First-principles data

α-cristobalite SiO2(101) with a single-silanol density of 4.9 nm⁻², band of the O-H stretch of OH bonded to Si (one mode per cell) at the reacting site after the step O-HfCl3* + HCOOH → O-HfCl2(O2CH)* + HCl (earlier: HfCl4 binds at O-H and loses Cl as HCl), supercell cross-section 1.6 nm² by DFT (PBEsol) (remark: another conformer than in r2SCAN+rVV10; the product may have lower forms) → average length of the bonds undergoing the stretching vibration 0.976 Å